Computed values

crystal	space group	system	theory	remark	net spin on the atom (in its Voronoi cell) [electrons]
diamond cubic Si	-	point defect Au_i, charge 0, spin 1/2, about Td symmetry, nucleus: Si with 4 Si at 2.36 Å, 4.7 Å from the atom with the most spin, mean of 4 alike	DD-PBE0 on HSE06 geometries	this charge is never the stable one; probably depends on the cell's size	0.003
4H-SiC	-	nearest-neighbor Cl_C–Vac_Si pair, 4H polytype, charge +1, spin 1, on the hexagonal site of Si and the quasi-cubic site of C, about Cs symmetry, nucleus: Si with 4 C at 1.83 to 1.91 Å, 1.83 Å from the atom with the most spin, mean of 2 alike	PBEsol on HSE06 geometries	-	0.007
monoclinic HfO2	-	point defect Ni_Hf, charge +1, spin 1/2, about C1 symmetry, nucleus: Hf with 7 O at 2.03 to 2.40 Å, 2.4 Å from the atom with the most spin	PBEsol on HSE06 geometries	a lower, rearranged state exists; the ground state is unsure	-0.007
β-Si3N4	-	point defect P_N, charge +1, spin 1/2, on the N site with 3 Si at a mean 1.73 Å, about C3h symmetry, nucleus: Si with 4 N at 1.72 to 1.74 Å, 3.97 Å from the atom with the most spin, mean of 6 alike	HSE06	this charge is never the stable one	0.000
zinc-blende SiGe	-	point defect Cu_i, an ordered alloy, charge 0, spin 1/2, about Td symmetry, nucleus: Si with 4 Ge at 2.40 Å, 7.21 Å from the atom with the most spin, mean of 4 alike	DD-PBE0 on HSE06 geometries	probably depends on the cell's size	0.003
α-quartz SiO2	P3221, #154	nearest-neighbor C_Si–O_i pair, charge -1, spin 1/2, about C1 symmetry, nucleus: Si with 4 O at 1.58 to 1.63 Å, 3.59 Å from the atom with the most spin	r²SCAN on HSE06 geometries	this charge is never the stable one	0.001